{"formula": "Sr2FeInO5", "sg": "Cmc21", "xc": "r²SCAN+U", "calculated band gap Eg [eV]": 3.20}